InMnMgCl5 in C2/c by r2SCAN+U+rVV10 => net magnetization 0.0 Bohr magnetons per atom
CrI2·2H2O in C2/m by r2SCAN+U+rVV10 => net magnetization 0.4 Bohr magnetons per atom
Cr2PdTe4 in Fd-3m by r2SCAN+rVV10 => net magnetization 0.8 Bohr magnetons per atom
SrAg3Cs4F12 in Im-3m by r²SCAN => net magnetization 0.1 Bohr magnetons per atom
Al2Ga5V5 in C2/m by r²SCAN => net magnetization 0.0 Bohr magnetons per atom
Al5Ni2Ce in Immm by r²SCAN => net magnetization 0.0 Bohr magnetons per atom
α-manganese molybdate by r2SCAN+U => net magnetization 0.0 Bohr magnetons per atom
Ag2ScY3 in P4/mmm by r²SCAN => net magnetization 0.0 Bohr magnetons per atom